ZnTiH6 [Fm-3m]; r²SCAN; average volume per atom 11.2 Å^3/atom
Ti2N2BrI [Pmm2]; PET-OMAD-S+D3(BJ) (machine-learned potential); bulk modulus B 61 GPa
PtPd3Ge4 (platinum palladium germanide) [Pm]; GGA-PBEsol; density of states within about 0.2 eV of the Fermi energy 0.257 states/eV per atom
C8H10S4 [P21]; r²SCAN-L; calculated E_g (direct) 2.131 eV
intermetallic Ca4AgAu2Bi [R-3m]; HSE; enthalpy of formation -0.68 eV per atom
Zr2PdNiCu2In2 [P-4m2]; GGA-PBEsol; calculated bandgap energy 0.00 eV
InSbSe2 [P4/mmm]; GAM; enthalpy of formation -0.07 eV per atom
Be2HgZnTeSe3 [Cm], +1.6% biaxial strain in the (001) plane; PET-MAD-S 1.6 (machine-learned potential); strain energy 3.597 meV/atom; half-trace of the in-plane stress tensor (compression negative) 1.572 GPa
KHg2F5 (potassium mercury fluoride) [Immm]; GGA-PBEsol; average volume per atom 15.4 Å^3/atom
Au2NiIn [I4/mmm]; SevenNet-l3i5 (machine-learned potential); isotropic shear modulus μ (Hill approximation) 16.50 GPa; VRH-averaged elastic modulus E 47.56 GPa; C11 150.4 GPa; C12 126.4 GPa; C13 124.2 GPa; C33 162.6 GPa
SrCo2O3 (strontium cobalt oxide) [Cmmm]; HSE (remark: doubtful); calculated bandgap energy 1.95 eV
Cs4F3Br [Pmmm]; r²SCAN (remark: doubtful); hole effective mass (harmonic mean over directions) 1.083 m_e
HgO (mercury oxide) [P3221], +1.5% biaxial strain in the (10-10) plane, other dimensions held; rev-vdW-DF2 (remark: doubtful: the differences between the cells may be largely numerical noise or rounding); electron effective mass m* 1.85 m_e
intermetallic Co2PdPtMn8 [C2/m]; MACE-MPA-0 (machine-learned potential) (remark: without LO-TO splitting); maximum zone-center phonon frequency (no LO-TO splitting) 207 cm-1
MgMn4S3Se2 [R3m]; MACE-MPA-0 (machine-learned potential) (remark: not the ground state); isotropic shear modulus μ (Hill approximation) 11.59 GPa; VRH-averaged elastic modulus E 31.77 GPa; C11 60.34 GPa; C12 32.95 GPa; C13 29.14 GPa; C33 65.76 GPa
layered perovskite Sr2TiO4, +3% shear strain between [110] and [001]; SCAN; calculated E_g (direct) 2.572 eV